Computed values

HSE06 on r2SCAN geometries predicts that an O atom (bonded to 2 In and 1 Zn; 3.95 Å from the defect) at interstitial H (charge -1; as a hydroxyl; nearest metals Ga at 2.4 Å, Zn at 2.7 Å, In at 2.7 Å, In at 2.9 Å and Ga at 2.9 Å) in a-InGaZnO4 (low density, 4.75 g/cc) (remark: such values missed their lab check; a learned potential made the glass; it may ionize in a larger cell; metals trap two of the electrons, and in HSE06 such forms are almost never as stable as charge +1) has a NQCC C_Q for ¹⁷O of 4.86 MHz.